Relaxed structures from a DFT study of these cases:
- C on O's site with added H near the interface of amorphous Al2O3 on bixbyite In2O3(001)
- C on O's site near the interface of amorphous Al2O3 on bixbyite In2O3(001)

They can include metastable forms and reference structures, such as a clean host or a free molecule. Learned potentials proposed many of the starting structures, and made any amorphous part.

A periodic cell (Al44CIn48O137, charge +4), relaxed in r2SCAN:
230
Lattice="10.1571 0 0 0 10.1571 0 0 0 26.5713" pbc="T T T"
O 9.702 3.361 0.028
O 8.941 6.477 0.043
O 6.599 4.177 0.144
O 2.079 4.637 0.331
O 3.978 9.603 0.359
In 2.79 7.902 1.007
In 0.32 9.975 1.127
In 7.965 2.811 1.153
In 0.183 5.052 1.164
In 7.714 7.856 1.206
In 5.393 0.675 1.272
In 2.795 2.878 1.289
In 5.455 5.534 1.323
O 9.383 1.347 2.116
O 1.3 6.543 2.168
O 6.388 9.185 2.156
O 4.294 4.123 2.269
O 4.093 6.88 2.358
O 1.803 9.257 2.435
O 8.814 4.222 2.522
O 9.166 8.766 2.518
O 3.736 1.408 2.568
O 6.586 1.831 2.647
O 6.891 6.436 2.573
O 1.437 3.719 2.714
In 7.879 0.193 3.346
In 2.738 5.32 3.337
In 10.041 2.736 3.706
In 0.527 7.812 3.678
In 5.584 7.83 3.688
In 4.968 2.722 3.789
In 2.729 0.203 4.013
In 7.826 5.259 4.093
O 1.383 1.721 4.844
O 9.15 6.834 4.825
O 4.039 8.742 4.789
O 8.793 1.3 4.887
O 6.481 3.714 4.855
O 3.685 4.164 4.938
O 1.765 6.37 4.908
O 6.838 9.231 4.882
O 1.3 9.13 5.229
O 4.137 1.359 5.306
O 9.231 4.041 5.29
O 6.329 6.462 5.264
In 0.172 0.486 6.208
In 2.701 2.71 6.222
In 7.799 2.691 6.221
In 5.236 4.913 6.248
In 0.188 5.585 6.211
In 2.693 7.776 6.221
In 7.772 7.778 6.202
In 5.243 9.956 6.209
O 6.357 1.335 7.175
O 1.26 4.026 7.229
O 4.093 6.414 7.247
O 9.209 9.096 7.186
O 1.721 1.259 7.597
O 6.777 4.075 7.568
O 8.725 6.323 7.561
O 6.413 8.715 7.647
O 3.651 9.184 7.575
O 9.106 1.688 7.652
O 4.009 3.643 7.704
O 1.352 6.795 7.671
In 7.761 0.12 8.36
In 2.66 5.201 8.421
In 5.537 2.618 8.715
In 0.49 2.651 8.732
In 9.922 7.722 8.723
In 4.853 7.761 8.738
In 2.627 0.092 9.092
In 7.757 5.173 9.051
O 9.084 3.589 9.845
O 6.355 6.715 9.83
O 6.739 1.159 9.926
O 3.982 1.654 9.938
O 1.272 8.675 9.912
O 8.661 9.119 9.933
O 1.703 4.059 10.02
O 3.577 6.286 10.03
O 6.319 3.939 10.29
O 1.192 1.27 10.382
O 9.157 6.366 10.351
O 4.022 9.049 10.353
In 7.733 2.588 11.192
In 0.098 4.789 11.246
In 5.166 5.437 11.173
In 7.665 7.688 11.2
In 5.164 0.423 11.255
In 2.632 2.567 11.304
In 2.587 7.72 11.288
In 0.03 9.874 11.261
O 9.057 1.204 12.3
O 4.079 3.927 12.264
O 6.19 8.978 12.259
O 1.128 6.278 12.448
O 6.368 1.684 12.611
O 8.742 3.985 12.571
O 6.68 6.164 12.554
O 8.919 8.67 12.674
O 1.538 9.015 12.689
O 1.354 3.487 12.791
O 3.825 6.822 12.794
O 3.577 1.159 12.88
In 7.519 0.013 13.447
In 2.646 5.114 13.371
In 9.935 2.465 13.722
In 5.503 7.506 13.718
In 4.886 2.635 13.801
In 0.114 7.554 13.808
In 7.81 5.122 14.043
In 2.382 10.124 14.181
O 8.528 6.904 14.831
O 3.921 4.614 14.939
O 0.869 1.137 15.009
O 6.503 3.665 14.95
O 8.484 0.907 15.143
O 6.352 8.975 15.053
O 5.743 1.34 15.265
O 9.046 3.636 15.251
O 6.06 6.389 15.41
O 0.884 8.697 15.425
O 0.821 5.904 15.524
Al 7.284 2.135 15.701
O 3.295 0.679 16.008
O 1.681 3.407 16
O 3.165 7.836 16.025
Al 7.42 7.764 15.964
Al 9.877 10.107 16.012
Al 5.788 4.812 16.146
Al 5.095 10.079 16.088
Al 0.172 4.359 16.176
Al 3.047 4.452 16.434
Al 1.493 7.222 16.508
Al 1.869 1.675 16.593
C 3.991 8.453 16.744
O 8.82 8.837 16.786
O 4.591 3.932 17.223
O 7.259 4.973 17.232
O 0.517 0.799 17.448
O 7.3 2.17 17.476
O 2.487 5.776 17.47
O 6.923 7.53 17.636
O 5.838 10.028 17.652
O 9.778 3.859 17.825
Al 8.017 3.624 18.141
O 0.947 7.926 18.063
O 3.895 8.283 18.1
O 2.378 2.641 18.247
Al 9.32 8.241 18.406
Al 4.037 3.144 18.708
Al 7.227 6.07 18.695
Al 5.875 8.468 18.716
Al 6.56 1.003 18.772
Al 0.875 3.408 19.037
Al 2.303 8.469 19.132
Al 0.538 0.577 19.246
Al 2.533 5.645 19.227
O 5.026 1.898 19.473
O 8.714 6.898 19.451
O 7.252 4.284 19.587
O 9.368 9.585 19.564
O 2.083 10.065 19.636
O 3.837 4.551 19.749
O 5.918 6.821 19.662
O 1.183 4.838 19.863
O 6.556 9.623 19.882
O 7.733 1.643 19.993
O 0.217 2.139 20.033
O 2.416 7.11 20.224
Al 8.077 10.029 20.829
Al 6.757 2.917 20.876
Al 4.4 1.189 21.07
Al 5.969 5.868 21.137
Al 8.717 6.946 21.311
Al 9.421 2.406 21.579
O 5.646 4.146 21.648
Al 3.901 4.356 21.555
O 3.357 2.557 21.68
O 5.936 1.473 21.85
O 4.435 6.344 21.78
Al 1.805 6.426 21.847
O 3.938 9.733 21.803
O 7.5 5.884 21.915
O 7.957 8.506 21.864
O 9.213 0.689 22.034
O 0.046 6.33 22.044
O 7.977 3.223 22.074
O 2.459 4.827 22.413
Al 4.151 7.962 22.4
O 0.279 3.512 22.488
Al 1.928 2.982 22.821
O 1.557 1.13 22.917
O 2.473 7.717 22.864
Al 3.026 0.218 23.221
Al 7.194 4.348 23.245
Al 0.08 0.235 23.432
Al 10.129 5.08 23.424
Al 7.106 8.452 23.478
Al 5.945 1.346 23.603
O 5.378 7.985 23.661
O 0.203 8.744 24.006
O 7.099 0.023 24.055
O 4.271 1.094 24.118
O 6.344 2.929 24.2
O 6.296 5.548 24.201
O 8.637 4.807 24.265
O 1.073 6.027 24.503
O 8.098 7.502 24.527
O 1.78 3.355 24.581
Al 1.871 7.922 24.619
O 2.611 9.566 24.674
O 9.622 1.235 24.807
Al 4.988 6.501 24.95
O 4.228 4.725 25.238
Al 2.461 5.062 25.266
Al 7.636 5.925 25.365
Al 8.098 0.509 25.466
O 3.272 6.963 25.452
Al 9.575 7.931 25.473
Al 0.606 2.432 25.601
Al 5.383 3.42 25.615
Al 3.36 0.639 25.788
O 1.029 8.204 26.337
O 6.154 6.843 26.353
O 8.76 9.303 26.388
O 1.721 1.338 26.545
O 7.031 1.328 26.524
O 4.34 2.156 26.451

A periodic cell (Al44CIn48O137), relaxed in r2SCAN:
230
Lattice="10.1571 0 0 0 10.1571 0 0 0 26.5713" pbc="T T T"
O 6.509 4.048 0.111
O 1.959 4.528 0.242
O 3.883 9.472 0.346
In 2.677 7.768 0.938
In 7.88 2.702 1.11
In 0.09 4.97 1.059
In 7.599 7.755 1.135
In 0.213 9.829 1.056
In 5.29 0.578 1.245
In 2.708 2.803 1.216
In 5.336 5.439 1.237
O 9.317 1.244 2.083
O 1.201 6.441 2.131
O 6.311 9.102 2.128
O 4.205 4.039 2.219
O 4.005 6.797 2.327
O 1.722 9.171 2.402
O 3.663 1.349 2.536
O 8.747 4.141 2.471
O 6.787 6.339 2.513
O 9.074 8.662 2.463
O 6.508 1.748 2.619
O 1.375 3.641 2.666
In 7.83 0.127 3.312
In 2.658 5.251 3.302
In 0.485 7.767 3.638
In 9.982 2.679 3.665
In 5.52 7.763 3.656
In 4.92 2.685 3.752
In 2.667 0.161 3.974
In 7.796 5.231 4.044
O 4.008 8.734 4.741
O 1.354 1.71 4.816
O 6.448 3.686 4.817
O 9.111 6.814 4.788
O 6.796 9.197 4.844
O 8.748 1.276 4.856
O 3.661 4.147 4.894
O 1.736 6.362 4.868
O 9.214 4.036 5.246
O 6.327 6.445 5.225
O 1.256 9.117 5.196
O 4.105 1.342 5.267
In 0.162 0.503 6.207
In 2.693 2.711 6.21
In 7.785 2.702 6.214
In 5.228 4.907 6.225
In 0.164 5.59 6.203
In 2.679 7.786 6.197
In 7.761 7.785 6.195
In 5.236 9.973 6.192
O 6.346 1.369 7.171
O 1.274 4.053 7.191
O 4.109 6.452 7.174
O 9.191 9.125 7.157
O 6.812 4.132 7.547
O 8.739 6.364 7.538
O 3.652 9.213 7.525
O 1.726 1.288 7.562
O 9.123 1.736 7.629
O 1.346 6.821 7.626
O 6.42 8.759 7.611
O 4.035 3.675 7.658
In 7.761 0.175 8.383
In 2.692 5.254 8.406
In 0.508 2.712 8.745
In 4.874 7.802 8.731
In 9.958 7.786 8.735
In 5.592 2.718 8.761
In 2.695 0.175 9.082
In 7.787 5.248 9.081
O 6.429 6.829 9.814
O 1.342 8.761 9.847
O 6.82 1.297 9.94
O 4.039 1.743 9.888
O 9.132 3.666 9.868
O 3.646 6.389 9.931
O 8.727 9.216 9.908
O 1.721 4.152 9.967
O 1.269 1.378 10.328
O 6.39 4.07 10.302
O 9.21 6.438 10.317
O 4.098 9.16 10.303
In 0.119 10.007 11.246
In 5.222 0.543 11.296
In 2.703 2.723 11.292
In 7.807 2.722 11.286
In 0.148 4.883 11.305
In 5.266 5.625 11.261
In 2.688 7.812 11.265
In 7.737 7.792 11.257
O 4.163 4.058 12.15
O 6.311 9.147 12.2
O 1.243 6.432 12.344
O 9.23 1.38 12.381
O 6.819 6.379 12.601
O 4.038 6.868 12.643
O 9.118 8.76 12.601
O 1.648 9.196 12.586
O 3.655 1.376 12.741
O 6.46 1.81 12.656
O 1.372 3.646 12.745
O 8.771 4.119 12.652
In 7.734 0.121 13.387
In 2.752 5.28 13.376
In 4.953 2.777 13.823
In 0.408 7.754 13.789
In 5.541 7.738 13.929
In 10.034 2.734 13.955
In 2.575 0.111 14.092
In 7.895 5.315 14.155
O 3.788 4.218 14.807
O 7.068 8.973 14.842
O 8.95 6.989 14.88
C 4.215 9.209 15.023
O 6.711 3.515 15.111
O 5.713 1.199 15.23
O 8.744 1.151 15.201
O 1.233 1.432 15.159
O 6.141 6.11 15.225
O 9.357 4.175 15.35
O 2.23 6.359 15.251
O 1.137 8.907 15.439
Al 7.241 1.931 15.792
Al 8.04 8.097 15.959
Al 0.054 0.177 16.121
Al 6.049 4.729 16.266
Al 3.088 4.974 16.294
Al 4.672 0.383 16.399
O 1.601 3.943 16.439
Al 1.675 7.309 16.696
Al 0.039 4.793 16.76
O 3.583 1.651 16.901
Al 1.901 2.203 16.863
O 9.171 9.086 16.938
O 4.627 4.203 17.136
O 0.11 6.525 17.211
O 7.485 4.877 17.385
O 7.082 7.62 17.354
O 0.639 1.1 17.564
O 7.305 2.038 17.564
O 2.843 6.161 17.659
O 5.621 9.925 17.686
O 1.472 8.531 18.031
Al 4.086 3.088 18.441
Al 7.985 3.469 18.416
O 9.737 3.968 18.357
Al 7.598 6.325 18.395
Al 9.874 8.161 18.393
O 2.312 2.881 18.594
Al 5.877 8.301 18.604
Al 6.549 0.813 18.8
O 4.154 8.03 18.991
Al 0.764 0.747 19.314
O 5.027 1.829 19.432
Al 3.419 6.234 19.392
O 6.191 6.572 19.367
Al 2.598 8.727 19.377
Al 1.008 3.646 19.473
O 8.896 6.964 19.46
O 4.239 4.513 19.624
O 6.862 9.376 19.647
O 9.764 9.551 19.645
O 6.929 3.903 19.722
O 2.46 0.286 19.778
O 7.721 1.442 20.079
O 0.245 2.204 20.22
O 2.11 7.317 20.297
O 1.85 4.866 20.394
Al 5.919 5.285 20.567
Al 8.257 9.824 20.705
Al 3.939 1.024 20.793
Al 6.454 2.57 20.92
O 4.295 6.27 21.182
Al 8.552 6.776 21.266
Al 3.644 4.225 21.392
O 3.086 2.461 21.542
Al 9.237 2.266 21.616
O 7.282 5.675 21.72
Al 1.651 6.191 21.664
O 5.538 1.211 21.759
O 5.42 3.943 21.779
O 7.915 8.362 21.831
O 3.734 9.492 21.774
O 10.037 6.122 22.019
O 9.158 0.535 22.064
O 7.733 2.959 22.114
Al 3.998 7.718 22.184
O 0.147 3.386 22.547
Al 1.836 2.851 22.846
O 2.542 4.666 22.781
O 2.406 7.359 22.867
O 1.49 0.962 22.955
Al 6.91 4.25 23.076
Al 2.937 10.147 23.208
Al 0.014 0.068 23.425
Al 9.938 4.958 23.416
Al 6.945 8.29 23.36
Al 5.735 1.185 23.497
O 5.218 7.744 23.487
O 0.11 8.559 23.96
O 6.904 10.017 23.998
O 4.113 0.908 24.135
O 6.156 2.736 24.169
O 8.412 4.67 24.171
O 6.108 5.401 24.166
O 7.944 7.364 24.451
Al 1.755 7.707 24.547
O 1.685 3.118 24.626
O 0.848 5.872 24.566
O 2.485 9.356 24.667
O 9.503 1.046 24.805
Al 4.829 6.375 24.892
Al 2.343 4.854 25.11
Al 7.476 5.779 25.275
Al 7.931 0.349 25.386
O 4.127 4.603 25.361
O 3.138 6.824 25.44
Al 9.448 7.756 25.397
Al 0.478 2.243 25.588
Al 5.282 3.28 25.585
Al 3.234 0.474 25.754
O 6.021 6.75 26.289
O 0.876 8.068 26.329
O 8.613 9.14 26.311
O 4.234 2.013 26.435
O 1.602 1.166 26.544
O 6.95 1.18 26.521
O 8.791 6.332 26.549
O 9.596 3.229 26.553

A periodic cell (Al44CIn48O137, charge +1, net moment 1 μB), relaxed in r2SCAN:
230
Lattice="10.1571 0 0 0 10.1571 0 0 0 26.5713" pbc="T T T"
O 6.689 4.114 0.056
O 2.11 4.53 0.154
O 3.893 9.34 0.315
In 0.175 4.939 0.993
In 2.627 7.712 0.962
In 0.207 9.783 1.061
In 7.946 2.703 1.159
In 2.745 2.759 1.174
In 5.289 5.396 1.159
In 7.614 7.704 1.17
In 5.257 0.491 1.286
O 9.317 1.215 2.065
O 1.206 6.399 2.109
O 6.324 9.065 2.128
O 4.251 3.966 2.188
O 3.992 6.739 2.3
O 1.717 9.124 2.401
O 3.661 1.294 2.536
O 8.812 4.143 2.467
O 6.754 6.275 2.485
O 9.084 8.629 2.462
O 6.521 1.709 2.583
O 1.399 3.611 2.586
In 7.841 0.1 3.329
In 2.68 5.201 3.298
In 0.492 7.726 3.649
In 10.017 2.672 3.667
In 5.518 7.708 3.655
In 4.938 2.643 3.752
In 2.669 0.125 3.986
In 7.803 5.202 4.03
O 4.013 8.693 4.724
O 8.77 1.259 4.841
O 1.371 1.694 4.805
O 6.465 3.65 4.802
O 1.743 6.327 4.847
O 9.112 6.786 4.778
O 6.798 9.161 4.832
O 3.676 4.109 4.874
O 9.229 4.012 5.236
O 6.338 6.411 5.212
O 1.261 9.091 5.192
O 4.114 1.308 5.259
In 0.171 0.482 6.211
In 2.708 2.683 6.216
In 7.799 2.68 6.216
In 5.241 4.877 6.223
In 0.169 5.564 6.208
In 2.688 7.755 6.197
In 7.768 7.758 6.196
In 5.246 9.944 6.193
O 9.195 9.104 7.149
O 6.356 1.347 7.162
O 1.288 4.029 7.185
O 4.119 6.423 7.163
O 6.823 4.112 7.54
O 8.747 6.342 7.531
O 3.658 9.19 7.515
O 1.735 1.266 7.557
O 9.136 1.716 7.623
O 4.048 3.649 7.648
O 1.351 6.798 7.616
O 6.427 8.735 7.603
In 7.768 0.156 8.385
In 2.702 5.231 8.408
In 0.515 2.694 8.748
In 4.88 7.782 8.73
In 9.966 7.77 8.736
In 5.602 2.698 8.764
In 2.704 0.159 9.082
In 7.79 5.235 9.08
O 6.437 6.818 9.812
O 1.348 8.75 9.845
O 6.827 1.284 9.934
O 4.042 1.732 9.9
O 9.138 3.654 9.866
O 3.653 6.375 9.924
O 8.739 9.203 9.907
O 1.727 4.132 9.966
O 1.276 1.362 10.327
O 6.393 4.059 10.299
O 9.213 6.426 10.309
O 4.107 9.149 10.294
In 5.225 0.533 11.299
In 2.699 2.703 11.305
In 7.816 2.716 11.286
In 0.153 4.876 11.299
In 5.273 5.616 11.26
In 2.693 7.806 11.259
In 7.745 7.783 11.259
In 0.126 9.994 11.254
O 4.159 4.048 12.15
O 6.317 9.142 12.195
O 1.242 6.432 12.325
O 9.239 1.379 12.383
O 6.458 1.81 12.643
O 6.822 6.375 12.602
O 4.041 6.862 12.63
O 9.124 8.753 12.609
O 1.669 9.191 12.597
O 8.781 4.123 12.662
O 3.648 1.361 12.786
O 1.382 3.646 12.754
In 7.736 0.13 13.382
In 2.745 5.289 13.367
In 4.961 2.806 13.808
In 0.417 7.739 13.797
In 5.528 7.75 13.916
In 10.026 2.759 13.963
In 2.522 0.13 14.131
In 7.905 5.334 14.165
O 3.845 4.308 14.813
O 7.034 9.011 14.838
O 8.948 7.007 14.906
C 4.175 9.165 15.04
O 6.733 3.583 15.076
O 8.736 1.185 15.198
O 5.721 1.311 15.235
O 1.218 1.483 15.19
O 6.154 6.168 15.241
O 2.136 6.38 15.22
O 9.376 4.197 15.385
O 1.101 8.966 15.416
Al 7.254 2.005 15.782
Al 8.005 8.121 15.939
Al 0.016 0.216 16.131
Al 6.018 4.758 16.236
Al 4.648 0.476 16.328
Al 3.1 5.032 16.284
O 1.625 4.005 16.485
Al 1.687 7.375 16.669
Al 0.052 4.839 16.792
O 3.542 1.695 16.914
Al 1.862 2.25 16.892
O 9.13 9.108 16.93
O 4.623 4.23 17.16
O 0.15 6.568 17.264
O 7.031 7.667 17.34
O 7.464 4.906 17.366
O 0.582 1.154 17.582
O 7.319 2.101 17.555
O 2.984 6.302 17.585
O 5.627 10.015 17.6
O 1.43 8.616 17.976
Al 7.984 3.527 18.419
O 9.741 4.027 18.412
Al 7.455 6.341 18.373
Al 9.833 8.162 18.356
Al 4.045 3.127 18.453
Al 5.851 8.43 18.502
O 2.272 2.919 18.643
Al 6.535 0.877 18.754
O 4.159 8.213 18.976
O 5.948 6.522 19.237
Al 0.71 0.769 19.322
Al 3.729 6.389 19.279
Al 2.551 8.778 19.306
O 5.003 1.863 19.423
O 8.751 6.977 19.439
Al 0.986 3.656 19.565
O 6.836 9.415 19.595
O 9.733 9.543 19.648
O 6.897 3.952 19.713
O 4.149 4.546 19.658
O 2.407 0.309 19.779
O 7.684 1.466 20.058
O 2.114 7.278 20.115
O 0.199 2.209 20.265
Al 5.84 5.272 20.564
O 1.761 4.754 20.712
Al 8.214 9.871 20.673
Al 3.903 1.029 20.77
Al 6.432 2.579 20.894
O 4.313 6.33 21.168
Al 8.428 6.808 21.236
O 3.042 2.422 21.545
Al 3.561 4.222 21.455
Al 1.47 6.354 21.459
O 5.518 1.198 21.732
Al 9.239 2.295 21.682
O 7.142 5.75 21.738
O 5.379 3.93 21.768
O 7.861 8.408 21.807
O 3.688 9.478 21.756
O 9.917 6.158 21.971
O 9.1 0.554 22.077
O 7.719 3.02 22.079
Al 3.947 7.724 22.161
O 0.163 3.377 22.651
O 2.311 7.305 22.747
Al 1.874 2.792 22.932
O 1.445 0.909 22.978
Al 6.795 4.233 23.066
O 2.815 4.44 23.093
Al 2.897 10.114 23.193
Al 6.952 8.328 23.344
Al 10.114 0.038 23.419
Al 9.855 4.97 23.392
Al 5.688 1.16 23.461
O 5.204 7.816 23.465
O 0.046 8.522 23.948
O 6.876 10.025 24.01
O 4.083 0.853 24.134
O 6.147 2.705 24.129
O 8.289 4.704 24.123
O 5.889 5.336 24.252
O 0.84 5.799 24.498
O 7.847 7.323 24.457
Al 1.7 7.59 24.486
O 2.507 9.223 24.617
O 1.734 2.97 24.708
O 9.471 1.016 24.816
Al 2.462 4.757 24.938
Al 4.892 6.67 24.861
O 3.167 6.659 25.26
Al 7.885 0.381 25.396
Al 7.405 5.686 25.364
Al 9.374 7.746 25.389
Al 0.491 2.152 25.604
O 4.279 4.379 25.615
Al 3.223 0.355 25.741
Al 5.516 3.007 25.73
O 6.005 6.801 26.299
O 0.862 7.987 26.287
O 8.556 9.152 26.319
O 6.862 1.351 26.421
O 4.26 1.867 26.469
O 9.655 3.205 26.55
O 8.78 6.311 26.534
O 1.601 1.045 26.552

A periodic cell (Al44CIn48O137, charge -1, net moment 1 μB), relaxed in r2SCAN:
230
Lattice="10.1571 0 0 0 10.1571 0 0 0 26.5713" pbc="T T T"
O 6.566 4.002 0.142
O 1.961 4.511 0.189
O 3.873 9.405 0.33
In 2.65 7.706 0.906
In 0.099 4.931 1.011
In 7.889 2.66 1.145
In 7.586 7.704 1.131
In 0.208 9.778 1.068
In 5.269 0.527 1.25
In 2.714 2.789 1.176
In 5.289 5.386 1.169
O 9.317 1.2 2.105
O 1.184 6.396 2.124
O 6.305 9.062 2.127
O 4.2 3.997 2.225
O 3.986 6.754 2.296
O 1.719 9.118 2.408
O 3.651 1.313 2.529
O 8.768 4.118 2.475
O 6.754 6.285 2.494
O 9.062 8.615 2.463
O 6.498 1.701 2.633
O 1.383 3.599 2.643
In 7.827 0.09 3.321
In 2.65 5.213 3.294
In 0.485 7.728 3.638
In 5.505 7.717 3.64
In 9.989 2.658 3.668
In 4.913 2.655 3.75
In 2.659 0.132 3.97
In 7.789 5.205 4.031
O 4.006 8.702 4.735
O 1.355 1.69 4.824
O 6.444 3.659 4.819
O 9.104 6.789 4.79
O 6.787 9.165 4.842
O 8.745 1.253 4.865
O 3.658 4.124 4.898
O 1.735 6.336 4.867
O 9.211 4.017 5.25
O 6.323 6.421 5.22
O 1.25 9.095 5.2
O 4.099 1.316 5.266
In 0.161 0.487 6.217
In 2.693 2.694 6.218
In 7.783 2.685 6.223
In 5.227 4.885 6.229
In 0.159 5.573 6.213
In 2.677 7.768 6.202
In 7.758 7.765 6.198
In 5.237 9.954 6.192
O 6.341 1.356 7.181
O 1.277 4.042 7.196
O 4.111 6.436 7.18
O 9.185 9.114 7.163
O 8.737 6.355 7.544
O 3.651 9.202 7.523
O 1.727 1.279 7.572
O 9.126 1.726 7.639
O 6.813 4.125 7.556
O 1.341 6.81 7.631
O 6.421 8.746 7.61
O 4.036 3.658 7.666
In 7.759 0.166 8.401
In 2.697 5.248 8.422
In 4.879 7.795 8.741
In 0.507 2.709 8.76
In 5.595 2.719 8.783
In 9.956 7.787 8.752
In 2.704 0.178 9.094
In 7.778 5.256 9.098
O 6.436 6.845 9.832
O 1.349 8.77 9.842
O 6.821 1.303 9.95
O 4.04 1.752 9.926
O 9.13 3.672 9.874
O 3.655 6.391 9.946
O 8.731 9.22 9.926
O 1.722 4.151 9.971
O 1.278 1.384 10.339
O 6.386 4.082 10.317
O 9.204 6.446 10.323
O 4.121 9.173 10.293
In 5.228 0.552 11.328
In 2.7 2.728 11.325
In 7.811 2.734 11.308
In 0.143 4.902 11.309
In 5.284 5.652 11.307
In 2.707 7.834 11.271
In 7.733 7.807 11.307
In 0.141 10.011 11.279
O 4.163 4.073 12.171
O 6.296 9.165 12.25
O 1.245 6.463 12.324
O 9.234 1.398 12.392
O 6.819 6.399 12.621
O 9.143 8.777 12.615
O 1.733 9.23 12.575
O 6.455 1.832 12.667
O 1.364 3.682 12.732
O 8.766 4.148 12.667
O 4.047 6.902 12.67
O 3.655 1.377 12.81
In 7.74 0.131 13.413
In 2.733 5.322 13.368
In 0.449 7.765 13.826
In 4.956 2.82 13.853
In 10.019 2.799 13.972
In 5.419 7.839 14.089
In 2.563 0.166 14.168
In 7.876 5.366 14.174
O 3.701 4.234 14.809
O 8.959 7.032 14.856
O 7.052 9.007 14.886
O 6.717 3.574 15.097
O 8.726 1.225 15.196
O 1.252 1.641 15.198
O 6.082 6.119 15.236
O 2.11 6.444 15.242
O 1.042 9.199 15.237
O 5.686 1.284 15.255
O 9.374 4.246 15.375
C 3.865 8.926 15.41
Al 7.213 1.984 15.795
Al 8.11 8.149 15.968
Al 0.014 0.291 16.119
Al 4.588 0.427 16.329
Al 6.054 4.752 16.301
Al 3.093 5.028 16.284
Al 2.538 7.761 16.421
O 1.584 4.125 16.6
Al 10.115 4.896 16.832
O 3.544 1.716 16.932
Al 1.861 2.319 16.894
O 9.22 9.144 16.933
O 4.629 4.163 17.123
O 7.071 7.655 17.302
O 7.472 4.838 17.402
O 9.641 6.504 17.439
O 3.317 6.366 17.474
O 0.618 1.186 17.572
O 7.322 2.048 17.563
O 5.606 9.966 17.593
O 1.592 8.492 17.777
Al 7.831 6.38 18.245
Al 4.071 3.045 18.422
Al 8.008 3.462 18.434
O 9.747 3.982 18.441
Al 9.999 8.122 18.372
Al 5.915 8.378 18.485
O 2.295 2.922 18.659
Al 6.538 0.827 18.757
Al 4.168 6.283 19.102
O 6.064 6.428 19.145
O 4.199 8.146 19.057
Al 0.767 0.801 19.312
Al 2.546 8.717 19.274
O 5.023 1.797 19.416
Al 1.021 3.68 19.584
O 4.258 4.479 19.608
O 8.749 7.118 19.591
O 6.867 9.376 19.576
O 9.792 9.593 19.575
O 2.462 0.282 19.713
O 6.956 3.845 19.747
O 7.698 1.408 20.071
O 1.58 7.576 20.129
O 0.245 2.218 20.272
Al 5.987 5.185 20.526
Al 8.271 9.826 20.639
O 1.816 4.846 20.661
Al 3.915 1.012 20.757
Al 6.469 2.518 20.932
O 4.281 6.319 21.061
Al 8.456 6.845 21.307
Al 3.605 4.279 21.428
Al 1.431 6.444 21.402
O 3.067 2.446 21.497
Al 9.294 2.267 21.691
O 7.218 5.706 21.712
O 5.518 1.189 21.764
O 5.43 3.927 21.765
O 3.719 9.455 21.751
O 7.832 8.431 21.855
O 9.936 6.155 22.021
O 9.166 0.519 22.051
O 7.758 2.948 22.125
Al 4 7.686 22.151
O 0.226 3.377 22.616
O 2.369 7.27 22.727
Al 1.937 2.796 22.925
O 1.49 0.913 22.954
Al 6.882 4.23 23.066
O 2.871 4.418 23.104
Al 2.931 10.099 23.182
Al 0.011 0.021 23.404
Al 9.944 4.96 23.388
Al 6.899 8.313 23.375
Al 5.695 1.173 23.499
O 5.191 7.716 23.481
O 0.111 8.506 23.932
O 6.854 10.015 24.034
O 4.076 0.877 24.13
O 8.405 4.677 24.136
O 6.137 2.717 24.174
O 6.089 5.37 24.169
O 7.925 7.37 24.435
O 0.892 5.814 24.508
Al 1.75 7.6 24.461
O 2.501 9.255 24.618
O 1.719 2.972 24.708
O 9.487 0.988 24.793
Al 4.842 6.361 24.899
Al 2.434 4.746 25.013
Al 7.48 5.774 25.247
Al 7.912 0.326 25.397
O 3.144 6.765 25.35
Al 9.441 7.749 25.387
Al 0.465 2.157 25.606
Al 5.332 3.22 25.644
O 4.219 4.598 25.607
Al 3.209 0.396 25.736
O 6.045 6.745 26.279
O 0.869 8.023 26.312
O 8.603 9.115 26.315
O 4.237 1.945 26.437
O 6.938 1.159 26.536
O 8.798 6.307 26.517
O 1.583 1.063 26.56
O 9.594 3.16 26.563
